Calculated properties

* pristine W(110), C atom (in C6H18N3Ti; bonded to 3 H and N; one of 6 alike) of the adsorbed product of the step Ti(NMe2)4 → Ti(NMe2)3* + NMe2*, surface coverage 0.88 nm⁻²: RPBE ΔSCF on r2SCAN+rVV10 geometries (remark: its lab check passed, but had no case like this; the product may have lower forms) C 1s XPS peak position on a Fermi-referenced binding-energy scale calibrated with one measured line 285.26 eV
* reactant complex of the gas-phase ligand exchange Al(CH3CH(CH3)O)(CH3)2 + SiH3N(CH3)2 → Al(CH3CH(CH3)O)(N(CH3)2)(CH3) + SiH3CH3, spin multiplicity 1: r2SCAN-D4//ωB97X-D3(BJ) (remark: not checked against measurements) H − H(separated reactants) at 298 K -107.6 kJ mol⁻¹
* baddeleyite (zirconium(IV) oxide), chlorine-for-oxygen substitution paired with a nitrogen-for-oxygen substitution, charge state 0, at two O sites coordinated by 3 Zr at 2.05–2.16 Å and 4 Zr at 2.15–2.27 Å, respectively: DFT-r2SCAN Bader atomic charge at a single O site (distance to defect centre: 4.5 Å) -1.35 e, Bader atomic charge at a single O site (distance to defect centre: 4.7 Å) -1.35 e, Bader atomic charge at a single O site (distance to defect centre: 5.3 Å) -1.34 e
* zinc-blende GeSi (F-43m, no. 216), interstitial tungsten atom, chemically ordered cell with 1 × 10²⁰ neutral defects per cm³, at 300 K within the relaxation time approximation: r2SCAN + T-matrix and Boltzmann transport (remark: this method missed its lab check; the real, disordered material conducts heat much less well) phonon frequency at 50% thermal conductivity accumulation 1.2 THz, phonon MFP at 50% thermal conductivity accumulation 790 nm
* aqueous-phase [Zn(C<sub>2</sub>H<sub>8</sub>N<sub>2</sub>)(H<sub>2</sub>O)<sub>4</sub>]2+, octahedral, singlet, ligand bound by 2 amine N; ligand, in any protonation state: ethylenediamine: B3LYP-D4/C-PCM with 12 explicit outer waters mean Zn–N_amine distance 2.143 Å, average Zn–OH₂ bond length 2.180 Å, number of solute–outer water hydrogen bonds with the solute as donor 9, number of solute–outer water hydrogen bonds with the solute as acceptor 3
* InGaZnO<sub>4</sub> in the amorphous phase, O atom (bonded to 1 In, 2 Ga and 1 Zn; 2.58 Å from the defect) at an O vacancy holding one H (charge -1; as H on metal; the missing O was bonded to 1 In, 1 Ga and 1 Zn; nearest metals In at 1.5 Å, Ga at 1.6 Å, Ga at 2.6 Å, Ga at 3.5 Å and Ga at 3.6 Å): LAK on r2SCAN geometries (remark: such values missed their lab check; a learned potential made the glass; the structure isn't a minimum in HSE06; metals trap two of the electrons, and in HSE06 such forms are almost never as stable as charge +1) oxygen-17 quadrupolar coupling C_Q 2.57 MHz
* the reaction CHCN* → CH* + CN* on Al-terminated RuAl(100): rev-vdW-DF2 (remark: this method missed its lab check) transition-state energy relative to the adsorbed reactant 1.95 eV
* dissociative electron capture by gaseous SnHF to give SnH + F⁻: ωB97M-V//ωB97X-D3(BJ) (remark: not checked against measurements) thermochemical onset at 0 K 1.58 eV
* cell of 16 MgO formula units in the NaCl structure with 1 Sr substituting for Mg, at zero stress: DFT (LDA) (remark: not checked against measurements) energy relative to 0.937 rock-salt MgO + 0.063 rock-salt SrO 148.1 meV per formula unit
* pristine Cu(111), surface Cu atom (bonded to 9 Cu, and to Ru of the adsorbate; 0.1 Å above the adsorbate-free surface's top heavy atom; one of 3 alike) beside the adsorbed product of the step RuCp2 → Ru(C5H5)* + C5H5*, surface coverage 1.14 nm⁻²: r2SCAN on r2SCAN+rVV10 geometries (remark: the product may have lower forms) ground-state QTAIM charge of Cu -0.03 e, Q<sub>Bader</sub> of Cu (final state, incl. core-hole charge) 0.47 e, max–min spread in initial-state Cu 2p3/2 chemical shifts among like atoms 0.33 eV
* a free-standing (011) film of 8 cation layers cut from monoclinic (P21/c) HfO2, with 2 × (O replaced by 2 F) on each face per 37 Å² cell: r2SCAN+rVV10 (remark: not checked against measurements) layer-averaged bond length for cation layer 1 (layer 1 outermost, both faces averaged) 2.053 Å, layer-averaged bond length for cation layer 2 (layer 1 outermost, both faces averaged) 2.112 Å, layer-averaged bond length for cation layer 3 (layer 1 outermost, both faces averaged) 2.121 Å, layer-averaged bond length for cation layer 4 (layer 1 outermost, both faces averaged) 2.123 Å
* amorphous 1:1:4 indium-gallium-zinc oxide, O atom (bonded to 1 Ga and 2 Zn; to 1 Ga and 3 Zn without the defect; 3.37 Å from the defect) at an O vacancy (charge +2; the missing O was bonded to 1 In and 3 Zn; nearest metals Zn at 2.0 Å, Zn at 2.3 Å, In at 2.4 Å, Zn at 2.6 Å and Zn at 3.3 Å): HSE06 on r2SCAN geometries (remark: such values missed their lab check; a learned potential made the glass) oxygen-17 quadrupolar coupling C_Q -3.20 MHz
* titanium monoaluminide (P4/mmm, no. 123), L10 structure: DFT-r2SCAN Bader charge of Al (on the site beside 4 Al and 8 Ti) -0.74 e, Bader charge of Ti (on the site beside 4 Ti and 8 Al) 0.74 e
* carborundum (F-43m, no. 216), P substituting for C at an intrinsic stacking fault (ISF) on (111), charge state +1, relative to its bulk site on the lower-energy side of the polar fault: HSE06 on r2SCAN geometries (VASP) (remark: not checked against measurements; uncertain by about 0.01 eV from the potential step across the fault) E<sub>site</sub> (hexagonal stacking, 0.3 Å from the fault midplane toward the anion face) 0.160 eV, site energy ΔE in a hexagonal (h) stacking environment, 2.2 Å from the centre of the planar defect towards the cation-terminated face 0.007 eV, E<sub>seg</sub> (cubic stacking, 4.7 Å from the fault midplane toward the cation face) -0.041 eV
* bare bixbyite In2O3(111), O atom (in ClMoO2; bonded to Mo, and to In of the surface; one of 2 alike) of reacted MoO2Cl2 (split into ClMoO2 (on In and O) and Cl (on In)), coverage 0.56 per nm²: HSE06 ΔSCF on r2SCAN+rVV10 geometries (remark: its lab check passed, but had no case like this; other products may be lower) O 1s XPS peak position on a binding-energy scale zeroed at the adsorbate-free surface's vacuum level and calibrated with one measured line 536.51 eV, ΔBE(O 1s) vs. the substrate peak 1.61 eV
* gaseous HfH2, name: hafnium dihydride: ωB97X-D3(BJ) distance from central Hf to ligand H 1.850 Å, H–Hf–H angle 127 deg
* amorphous SiOCN with 11 at.% H (Si<sub>40</sub>O<sub>40</sub>N<sub>18</sub>C<sub>10</sub>H<sub>14</sub> model), reaction Si-C + H2O → Si-OH + H-C of one molecule with one Si-C bond, bond with min. E<sub>TS</sub> among those tested: r2SCAN on r2SCAN+rVV10 geometries (remark: barely checked against measurements; the glass is a bond-switching model; probably about 0.2 eV too low, to judge by coupled cluster on molecules) activation energy E<sub>a</sub> from the lowest-energy pre-reaction state at the bond 1.08 eV
* methylated amorphous SiO2 (a model of SiOCH), with 2.8 Si-CH3 and 1.4 OH per nm², carrying the product of O-H* + Ru(EtCp)2 → O-Ru(EtCp)* + EtCpH, H2 adsorbed, A = 1.45 nm² per cell: rev-vdW-DF2//r2SCAN+rVV10 (remark: not checked against measurements; one patch of a glass that a learned potential made; the precursor's own reaction is doubtful; the slab may have a lower form) molecular E<sub>ads</sub>, negative for exothermic adsorption -0.43 eV
* CH<sub>3</sub>NH* fragmentation step giving CH<sub>3</sub>* + NH* on an IrAl(110) slab with an Al/Ir mixed termination: harmonic transition-state theory on RPBE//rev-vdW-DF2 (remark: a lower path, on which other bonds change too, may exist) log10(k<sub>f</sub>/s⁻¹) at 200 °C -7.6, log10(k<sub>f</sub>/s⁻¹) at 300 °C -3.8, log10(k<sub>f</sub>/s⁻¹) at 400 °C -1.1, log10 of the backward rate constant in site⁻¹ s⁻¹ at 300 °C and unit coverages -5.7
* oxygen vacancy in 1:3:6 amorphous In-Ga-Zn oxide (In:Ga:Zn cation ratio): HSE06 (relaxed in HSE06) (remark: a learned potential made the glass; probably too shallow; leaves out levels buried in the valence band; some of its traps are shallow in r2SCAN, and may ionise in a larger cell) inter-site standard deviation of the occupied defect-state Kohn-Sham eigenvalue, charge 0 0.37 eV
* the reaction CHCHCO* → CCHCO* + H* on Rh(111): harmonic transition-state theory on RPBE//rev-vdW-DF2 log10(k<sub>f</sub>/s⁻¹) at 200 °C 8.1, log10(k<sub>f</sub>/s⁻¹) at 300 °C 9.0, log10(k<sub>f</sub>/s⁻¹) at 400 °C 9.6, log10 of the backward rate constant in site⁻¹ s⁻¹ at 300 °C and unit coverages 8.4
* gas-phase reaction Zr(OMe)3(OiPr) → Zr(OMe)2(OiPr) + OMe: ωB97M-V//PBE0-D3(BJ) (remark: not checked against measurements) ΔH<sub>diss</sub>(298 K) of the bond 465.3 kJ mol⁻¹, Gibbs free energy of reaction at 298 K and 1 bar 412 kJ mol⁻¹, Gibbs free energy of reaction at 500 K and 1 bar 372 kJ mol⁻¹, Gibbs free energy of reaction at 700 K and 1 bar 331 kJ mol⁻¹
* amorphous 1:4:1 indium-gallium-zinc oxide, O atom (neighbours Ga at 1.78 Å (which has 3 O), Zn at 1.90 Å (4 O), In at 2.24 Å (6 O); 3.06 Å from the defect) at an O vacancy (charge +1; the missing O was bonded to 1 In, 1 Ga and 1 Zn; nearest metals Ga at 1.7 Å, In at 2.0 Å, Zn at 2.5 Å, Ga at 3.2 Å and Ga at 3.5 Å): DFT-r2SCAN (remark: a learned potential made the glass; this form is never the stable one in HSE06) s-orbital spin population in the atom's PAW sphere 0.003 electrons, p-projected spin density integrated over the atomic PAW sphere 0.074 electrons
* the Σ5 (210)[001] symmetric tilt grain boundary in rock-salt MgO: DFT-r2SCAN (remark: from thin grains and few k-points, so it can be tenths of an eV off) highest occupied state energy referenced to the bulk valence-band maximum 0.03 eV, lowest unoccupied level minus the bulk CBM -1.40 eV